trigonal intermetallic Mn5Be7 (#164) by DFT-r2SCAN => density ρ 4.72 g/cc, decomposition energy (negative if stable) 75 meV per atom, atomisation energy per atom 3.70 eV/atom, density of states at the Fermi level 0.35 per eV per atom